Calculated properties

compound & symmetry & case & functional & remark & result \\
\hline
α-cristobalite SiO2(101) with 4.9 NH2 per nm² & - & etch step (*O)3SiF + HF(g) + H2O(g) → (*O)2SiF2 + *OH + H2O(g) (HF breaking the Si-O back bond, with H2O as the proton's relay), 1.63 nm² cell & r²SCAN+rVV10 & a proton is already shared or passed in the adsorbed state; other bonds change too; the surface is metastable, as it has a lower form & zero-point energy correction to the barrier relative to the adsorbed reactant -0.03 eV; E_coads(with ZPE) − E_coads(without ZPE) for both molecules before reaction 0.24 eV \\
TaN & P-62m & interstitial Ir & PBEsol on r²SCAN geometries & not checked against measurements; may not be converged with the cell's size & E_sol(Ir) vs. bulk Ir 7.87 eV \\
SiHCl3* → SiHCl2* + Cl* step on Co/Si-terminated CoSi(100) carrying 2.6 preadsorbed acetylacetonate (acac) ligands per nm² & - & 1.56 nm² cell, acac: acetylacetonate & optB88-vdW//rev-vdW-DF2 & the same calculation in rev-vdW-DF2 missed its lab check on clean surfaces' barriers; a lower path may have been missed; DFT didn't follow the whole path & E_a from the adsorbed reactant 1.08 eV; reverse reaction barrier with respect to separately adsorbed products 1.90 eV; transition-state energy referenced to the vapour-phase reactant 0.38 eV \\
bare (110) face of InP & - & O atom (in OH; bonded to H, and to In of the surface) of the adsorbed product of the step H2O → OH* + H* (H2O dissociates at a bond to H), adsorbate coverage of 0.68 per nm² & PBEsol ΔSCF on r²SCAN+rVV10 geometries & not checked against measurements; the product may have lower forms & O 1s BE shift from O with 2 bonded H neighbors in H2O vapor -5.22 eV \\
antipolar orthorhombic (Pbca) HfO2 with Sr on 6.25% of the cation sites and compensating vacancies on 3.12% of the O sites & - & clamped to the polar phase's (001) plane at 0% biaxial strain, in its own lowest orientation, one quasi-random Hf30Sr2O62 cell & HSE06 on r²SCAN+rVV10 geometries & not checked against measurements & ΔE vs. polar Pca21 film -28.0 meV per formula unit \\
SiH3SiH2 on Si-terminated Mo3Si(110) with 17.0 O atoms per nm² preadsorbed & - & 1.35 nm² surface supercell & rev-vdW-DF2 & the surface itself rearranges; the layer rearranges into a lower form than its reference; the layer has a lower arrangement that the search missed; the search may have missed a lower arrangement of the layer; may include a further rebuilding of the surface & minimum Si(ads)-Si(surf) bond distance 2.33 Å; longest Si-H bond length in the adsorbate 1.50 Å; Si–Si bond length in the adsorbate 2.35 Å \\
monoclinic Ga2O3 & - & Li-Fe pair (LiGa–FeGa), charge -1, spin 2, on the Ga site with 4 O at a mean 1.84 Å and the Ga site with 6 O at a mean 2.00 Å, about C1 symmetry, nucleus: O with 2 Ga at 1.86 to 1.94 Å and 1 Fe at 1.95 Å, 1.95 Å from the atom with the most spin & r²SCAN on HSE06 geometries & in a test radical the isotropic part was over 25% off the all-electron value & isotropic part of the ¹⁷O hyperfine tensor -19.6 MHz; anisotropic part b of the ¹⁷O hyperfine interaction (A∥ = a_iso + 2b) -2.85 MHz \\
amorphous In-Ga-Zn oxide (In:Ga:Zn = 5:1:6) & - & O atom (bonded to 3 In and 1 Zn at 2.01 to 2.23 Å), defect-free, quenched sample 7 & LAK on r²SCAN geometries & such values missed their lab check; a learned potential made the glass & ¹⁷O quadrupolar coupling constant C_Q -2.15 MHz \\
dangling bond on a silicon atom with two Si and one O nearest neighbors, in the vicinity of the SiO2/Si(001) interface & - & 1.2 Å into the Si from interface 1, total charge 0, reaction: Si-H + HCl → Si-Cl + H2 & r²SCAN+rVV10 + transition-state theory with a kT/h prefactor & one path at one site in one model; the reactants have a lower arrangement; not checked against measurements & log10 k_f (k_f in s⁻¹, ZPE-corrected) at 125 °C 2.7; log10 k_f (k_f in s⁻¹, ZPE-corrected) at 400 °C 7.1 \\
antipolar orthorhombic (Pbca) ZrO2 with Al on 12.5% of the cation sites and compensating vacancies on 3.12% of the O sites & - & clamped to the polar phase's (001) plane at -2% biaxial strain, in its own lowest orientation, one quasi-random Zr28Al4O62 cell & r²SCAN+rVV10 & - & effective coordination number of aluminum 5.0; average bond distance of Al to its bonded neighbors 1.896 Å; effective coordination number of zirconium 6.6; average bond distance of Zr to its bonded neighbors 2.138 Å; effective coordination number of oxygen 3.2; average bond distance of O to its bonded neighbors 2.098 Å \\
homogeneous gas reaction in which MoCl4 and GeH4 swap ligands to yield MoHCl3 and GeH3Cl & - & - & ωB97M-V//ωB97X-D3(BJ) & not checked against measurements & H(products) − H(reactants) at 298 K 32.6 kJ mol⁻¹; free enthalpy of reaction Δ_rG at 100 °C and 1 bar 22.0 kJ mol⁻¹; free enthalpy of reaction Δ_rG at 200 °C and 1 bar 18.7 kJ mol⁻¹; free enthalpy of reaction Δ_rG at 300 °C and 1 bar 15.3 kJ mol⁻¹; free enthalpy of reaction Δ_rG at 400 °C and 1 bar 11.7 kJ mol⁻¹ \\
Al-terminated NiAl(100) slab with one Ir atom substituted for Al in its uppermost atomic plane & - & - & BEEF-vdW on rescaled rev-vdW-DF2 geometries & the same calculation in rev-vdW-DF2 missed its lab check on pure metals & E_seg (vs. equivalent site 5.7 Å deep, negative when this site is preferred) -1.45 eV \\